According to r²SCAN+rVV10, C4H6CdClN2O4P (P-1, no. 2) has a shortest O–H bond length of 0.98 angstrom, a shortest C–H bond length of 1.08 angstrom, a shortest C–N bond length of 1.33 angstrom, a shortest P–O bond length of 1.51 angstrom, a shortest Cd–O bond length of 2.29 angstrom and a shortest H–Cl bond length of 2.59 angstrom. According to r²SCAN+rVV10, Zr2AtCl5 (Amm2, no. 38) has a shortest Zr–Cl bond length of 2.53 angstrom and a shortest Zr–At bond length of 2.99 angstrom. According to r2SCAN meta-GGA, TaNi4 (I4/m, no. 87) has a shortest Ni–Ni bond length of 2.48 angstrom and a shortest Ta–Ni bond length of 2.56 angstrom. At the r²SCAN+rVV10 level, Sr3Te2S (P-3m1, no. 164) shows a shortest Sr–S bond length of 3.10 angstrom and a shortest Sr–Te bond length of 3.29 angstrom. According to r2SCAN meta-GGA, HoAl2 (Fd-3m) has a shortest Al–Al bond length of 2.76 angstrom and a shortest Ho–Al bond length of 3.23 angstrom. According to r2SCAN meta-GGA, IrCu4Zn (Cmmm, no. 65) has a shortest Cu–Cu bond length of 2.51 angstrom and a shortest Ir–Zn bond length of 2.60 angstrom. According to r2SCAN meta-GGA, NiCu2Zn3 (P-3m1) has a shortest Cu–Zn bond length of 2.48 angstrom and a shortest Ni–Zn bond length of 2.50 angstrom. At the r²SCAN+U+rVV10 level, Fr2NiO2 (I4/mmm, no. 139) shows a shortest Ni–O bond length of 1.69 angstrom and a shortest Fr–O bond length of 3.10 angstrom. According to r2SCAN meta-GGA, Pd4Cu3 (R-3m) has a shortest Pd–Cu bond length of 2.48 angstrom. At the r2SCAN meta-GGA level, TiTaIrPt (I-4m2, no. 119) shows a shortest Ta–Ir bond length of 2.78 angstrom, a shortest Ti–Ir bond length of 2.78 angstrom and a shortest Ti–Pt bond length of 2.78 angstrom. According to r²SCAN+rVV10, RaMnBi2 (I4/mmm, no. 139) has a shortest Mn–Bi bond length of 2.86 angstrom, a shortest Bi–Bi bond length of 3.28 angstrom and a shortest Ra–Bi bond length of 3.72 angstrom. According to r²SCAN+rVV10, Rb3PuBr7 (Cm) has a shortest Pu–Br bond length of 2.74 angstrom and a shortest Rb–Br bond length of 3.35 angstrom. According to r²SCAN+rVV10, PrTbH2Br4 (P-6m2) has a shortest Pr–H bond length of 2.26 angstrom, a shortest Tb–H bond length of 2.26 angstrom, a shortest Tb–Br bond length of 2.94 angstrom and a shortest Pr–Br bond length of 3.02 angstrom. At the r2SCAN meta-GGA level, YRh2In (Fm-3m, no. 225) shows a shortest Rh–In bond length of 2.86 angstrom and a shortest Y–Rh bond length of 2.86 angstrom. According to r2SCAN meta-GGA, Mo2Pd3Pt2 (C2/m) has a shortest Mo–Mo bond length of 2.68 angstrom, a shortest Pd–Pt bond length of 2.71 angstrom and a shortest Pd–Pd bond length of 2.75 angstrom. According to r2SCAN meta-GGA, MgZrRuPt (F-43m, no. 216) has a shortest Mg–Pt bond length of 2.78 angstrom, a shortest Mg–Ru bond length of 2.78 angstrom and a shortest Zr–Ru bond length of 2.78 angstrom. According to r2SCAN meta-GGA, Nb2V5W4 (P-1, no. 2) has a shortest V–V bond length of 2.59 angstrom, a shortest V–W bond length of 2.59 angstrom, a shortest W–W bond length of 2.68 angstrom and a shortest Nb–Nb bond length of 2.69 angstrom. According to r2SCAN meta-GGA, Ag2PdSnF8 (P-1) has a shortest Pd–F bond length of 1.95 angstrom, a shortest Sn–F bond length of 1.95 angstrom and a shortest Ag–F bond length of 2.34 angstrom. According to r²SCAN+rVV10, C30H40N2O2S4 (P-1, no. 2) has a shortest C–H bond length of 1.08 angstrom, a shortest C–O bond length of 1.23 angstrom, a shortest C–N bond length of 1.38 angstrom, a shortest C–C bond length of 1.39 angstrom and a shortest C–S bond length of 1.72 angstrom. At the r2SCAN meta-GGA level, K5ReO6 (C2/m) shows a shortest Re–O bond length of 1.89 angstrom and a shortest K–O bond length of 2.59 angstrom. According to r2SCAN meta-GGA, La2ScAlO6 (P21/c, no. 14) has a shortest Al–O bond length of 1.91 angstrom, a shortest Sc–O bond length of 2.08 angstrom and a shortest La–O bond length of 2.41 angstrom. At the r2SCAN meta-GGA level, Sr2Pd4CuGe3 (P-4m2, no. 115) shows a shortest Pd–Ge bond length of 2.51 angstrom, a shortest Pd–Cu bond length of 2.54 angstrom and a shortest Sr–Cu bond length of 3.30 angstrom. At the r2SCAN meta-GGA level, Mg4Pd3Pt2 (P-3m1) shows a shortest Mg–Pd bond length of 2.68 angstrom and a shortest Mg–Pt bond length of 2.70 angstrom. At the r2SCAN meta-GGA level, Cu3Al (R-3m, no. 166) shows a shortest Cu–Al bond length of 2.50 angstrom and a shortest Cu–Cu bond length of 2.50 angstrom. At the r²SCAN+U level, Rb2KMn2F7 (I4/mmm) shows a shortest Mn–F bond length of 2.10 angstrom, a shortest Rb–F bond length of 2.79 angstrom and a shortest K–F bond length of 2.94 angstrom. According to r2SCAN meta-GGA, LaNpO4(OH)2 (P-1, no. 2) has a shortest O–H bond length of 0.97 angstrom, a shortest Np–O bond length of 1.90 angstrom and a shortest La–O bond length of 2.40 angstrom. According to r2SCAN meta-GGA, Sc4FePd3 (P4/mmm, no. 123) has a shortest Sc–Fe bond length of 2.79 angstrom and a shortest Sc–Pd bond length of 2.81 angstrom. According to r²SCAN+rVV10, (NH4)2SO3·H2O (P21/c, no. 14) has a shortest H–O bond length of 0.98 angstrom, a shortest N–H bond length of 1.03 angstrom and a shortest S–O bond length of 1.53 angstrom. According to r2SCAN meta-GGA, NpPuO5 (C2/c, no. 15) has a shortest Np–O bond length of 1.86 angstrom and a shortest Pu–O bond length of 1.97 angstrom. According to r2SCAN meta-GGA, Mo2Pd3 (I4/mmm, no. 139) has a shortest Mo–Mo bond length of 2.73 angstrom and a shortest Pd–Pd bond length of 2.73 angstrom. At the r2SCAN meta-GGA level, Ba2CuSn2F14 (C2/c, no. 15) shows a shortest Cu–F bond length of 1.81 angstrom, a shortest Sn–F bond length of 1.93 angstrom and a shortest Ba–F bond length of 2.55 angstrom. At the r2SCAN meta-GGA level, Dy2Au2In (P4/mbm, no. 127) shows a shortest Au–Au bond length of 2.88 angstrom, a shortest Dy–Au bond length of 2.92 angstrom and a shortest Au–In bond length of 3.11 angstrom.